Simulation summary

Within RPBE, the θ-CuAl2 (1 1 0) surface (space group I4/mcm) is found to have an adsorption energy of O by RPBE of -1.372 eV.
the monoclinic La2SiO5 (1 0 -1) surface was studied in the study of adsorption in HSE06+D4 (starting from r²SCAN's structures), where its adsorption energy of H by HSE06+D4 equals 1.352 eV.
the RbKCO3 (1 0 2) surface (space group P21/c) was studied in r²SCAN, where its surface energy equals 0.30 J/m2.
InSiTe3 (space group P-31m) was studied in HSE06, where its calculated band gap equals 0.81 eV.
Within r²SCAN, the Zr4PdCu3 (2 0 1) surface (space group Cm) is found to have a surface energy of 1.81 J/m2.
Within r²SCAN, Mg18Zn8TiO27 (space group R-3m) (remark: the magnetic order is undecided) is found to have a largest atomic moment of 1.26 μB, a magnetisation of 0.04 T and a lead of parallel spins over the best other order of 0.0 meV per magnetic atom.
Within r²SCAN, a neutral O vacancy in Ni2V2O7 (space group P21/c) (O-rich) is found to have a formation energy of 3.55 eV.
Within PET-MAD, the Zr5Sn3S (11-22) surface (space group P63/mcm) is found to have an adsorption energy of whole N2 by a learned potential, which relaxed the structures of -2.24 eV.
An indium substitutional on silicon in 6H-SiC (space group P63mc) was studied in the study of a defect (r²SCAN, against HSE06's band edges), where its defect's formation energy in mid-gap, under the growth that favours it equals 3.48 eV.
Within r²SCAN, the cubic antiperovskite Sr3BiN (1 1 0) surface (remark: may be polar) is found to have a surface energy of 1.27 J/m2.
Within r²SCAN, the Hf4NiGe4 (1 0 0) surface (space group C2/m) (treated as non-magnetic) is found to have a work function of 4.26 eV.
Within r²SCAN, η-Ta2N3 (element: N) is found to have a mean screening shift of N 1s of 0.06 eV.
Within r²SCAN+rVV10, Nb3Te2 (space group I4/mmm) is found to have a bulk modulus of 65 GPa.
the TiW2Re (0 1 0) surface (space group Immm) was studied in r²SCAN, where its work function equals 4.66 eV.
Within r²SCAN, Sn11MoO24 (space group Pmmm) is found to have a largest atomic moment of 1.08 μB, a magnetisation of 0.00 T and a lead of parallel spins over the best other order of -5 meV per magnetic atom.
Within r²SCAN, interstitial S in HoNi2Al5 (space group Immm) (remark: 4f moments left out) is found to have a binding energy of one added S atom of 0.45 eV, a volume that one added S atom takes up of 16.7 Å³ and a change of the cell's net moment with one S atom added of 0.00 μB.
La7LuTi8Sb8O48 (space group P312) was studied in HSE06, where its formation energy equals -2.69 eV/atom.
Within HSE06, Li2CuPS4 (space group I-4) is found to have a calculated band gap of 3.34 eV.
Within r²SCAN, the MnCo7 (1 0 0) surface (space group Im-3m) is found to have a surface energy of 2.61 J/m2.
Within HSE06, CaY2Te4 (space group P2/m) is found to have a calculated least direct gap of 1.28 eV, a calculated band gap with spin-orbit coupling of 0.97 eV, a density of 4.97 g/cm³ and an energy above competing phases of 10 meV/atom.
Within r²SCAN+rVV10, KInBr3 (space group P-3) is found to have a formation energy of -1.39 eV/atom.
Within r²SCAN, Ca2RuO4 (space group P21/c) is found to have a density of 4.63 g/cm³, an energy above competing phases of 24 meV/atom, a cohesive energy of 5.50 eV/atom and a states at Fermi level of 0.26 per eV per atom.
TaPt6Zn (space group P4/mmm) was studied in PBEsol, where its volume equals 14.9 Å³/atom.
Ag4CdGe2S7 (space group Cc) was studied in r²SCAN, where its density equals 4.78 g/cm³, its energy above competing phases equals 4 meV/atom and its cohesive energy equals 3.31 eV/atom.